Q: What does B3LYP-D4/C-PCM give for the first transition state in the aqueous cleavage of the Si-O bond of Si(OH)2-O in the ring Si(OH)2O(Si(OH)2O) (a cluster model of strained SiO2) by HF2⁻ (3 further explicit waters, etchant at 1 mol/L, associative path; at this point: Si-F forms)?
A: The Si–O distance to the leaving group is 1.680 angstrom, the magnitude of the imaginary vibrational frequency is 128 cm-1, the Si-F distance (forming bond) is 2.395 angstrom and the angle θ between the incipient bond and the bond to the leaving group (LG) is 80 degrees.

Q: What does r2SCAN+rVV10 give for the reaction PH2* → PH* + H* (decomposition of an adsorbed fragment; the group's H moves to a surface Si atom that is two bonds from its site) at two neighbouring top atoms (Si-PH2 and bare Si) on otherwise hydrogen-covered 4H-SiC(0001) (in-plane supercell area 0.98 nm²)?
A: The d(H–Si) at the TS (bond formed) is 1.80 angstrom, the d(P–H) at the TS (bond cleaved) is 1.75 angstrom and the lower-bound estimate of the transition structure's imaginary frequency is 1118 cm-1.

Task: estimate the r2SCAN+rVV10 result for the reaction Al-O + HF → Al-F + H-O of one molecule with one Al-O bond in glassy Zr2Al2O7 (at one 1.76 Å bond picked for a low product, with the attacked Al bonded to 4 O, and the leaving O to 3 Al at angles of 116° and 141° to the bond, in the product) (remark: a learned potential made the glass; other bonds change too; the molecule splits at another bond first; the attacked bond doesn't fully break).
Answer: Al–O distance for the scissile bond (attacked to departing atom) 1.90 angstrom, interatomic distance from the attacked Al center to the F of the reacting molecule 1.76 angstrom, r(F_mol···H_transferred) 2.39 angstrom and r(leaving O···transferred H) 1.00 angstrom

Q: What does HSE06 ΔSCF on r2SCAN+rVV10 geometries give for a Cl atom (in Cl3Si; bonded to Si) of the adsorbed product of the step O-H* + SiCl4 → O-SiCl3* + HCl on OH-terminated m-HfO2(-111) (terminal OH: 2.3 nm⁻², bridging OH: 2.3 nm⁻²) (coverage 0.76 × 10¹⁴ cm⁻²) (remark: its lab check passed, but had no case like this; the product may have lower forms)?
A: The Cl 2p3/2 core-level binding energy (CLBE, from the surface's pre-adsorption vacuum level, aligned to one measured peak) is 203.45 eV.

Q: What does PBE0-D3(BJ)//ωB97X-D3(BJ) give for gaseous Ir(OMe)⁺ (quartet, cation of: methoxoiridium) (remark: the doublet is spin-contaminated, so the true gap may differ much)?
A: The ΔEel(quartet → doublet) is 0.28 eV.

Q: What does ωB97M(2)//PBE0-D3(BJ) give for the gas-phase reaction AlMe2(NMe2) → AlHMe2 + MeN=CH2 (remark: not checked against measurements; the saddle lies below the separated products)?
A: The HTS − H_reactants at 298 K, single step is 166.8 kJ mol⁻¹.

Task: estimate the PBEsol (partly with r2SCAN force constants) + T-matrix and Boltzmann transport result for La substituting for Ga (LaGa) in zinc-blende GaAs (1×10²⁰ cm⁻³ neutral defects, La displaced from the lattice site after relaxation) (remark: the same calculation in r2SCAN missed its lab check; from a small supercell, whose images affect the defect strongly).
Answer: κL at 200 K 20.5 W/m·K, κL at 400 K 12.4 W/m·K and κL at 600 K 9.07 W/m·K

Q: What does ωB97M-V/C-PCM//B3LYP-D4 give for the cleavage of the Al-O bond in Al(OH)2(H2O)-OSi(OH)3 (a model cluster for Al silicate) by aqueous HF (3 additional explicit waters, etchant concentration 1 mol/L, via initial coordination of the entering group to the metal) (remark: this method missed its lab check; includes the metal's uptake of water; the metal may hold too few waters; forms with a further bridge, which can be much lower, were left out)?
A: The G(product complex) − G(separated reactants) at 25 °C is -30.8 kJ mol⁻¹.

Q: What does ωB97M-V//r2SCAN+rVV10 give for TiCl4 adsorbed on a bare In0.5Ga0.5As(110) slab (non-dissociative adsorption, θ = 0.69 nm⁻²) (remark: the same calculation in r2SCAN+rVV10 missed its lab check; the alloy is an ordered stand-in)?
A: The ΔE_ads (negative means binding) is -1.07 eV.

Q: What does B2GP-PLYP-D3(BJ)//ωB97X-D3(BJ) give for gaseous Si(O)H2 (name: dihydridooxosilicon)?
A: The IE_v is 10.91 eV.

Task: estimate the rev-vdW-DF2 result for the elementary step N2* → 2 N* on Al3Sc(111) with mixed Al/Sc termination (remark: this method missed its lab check).
Answer: intrinsic activation energy of the surface step, from the adsorbed reactant 0.33 eV and apparent activation energy relative to the gas-phase reactant -0.58 eV

Q: What does HSE06 on r2SCAN geometries give for an In atom (bonded to 6 O at 2.08 to 2.58 Å) in amorphous In-Ga-Zn oxide (In:Ga:Zn = 4:2:3) (defect-free, quenched sample 3) (remark: such values missed their lab check, which had only other elements; a learned potential made the glass)?
A: The ¹¹⁵In nuclear quadrupole coupling constant (C_Q) is -126 MHz.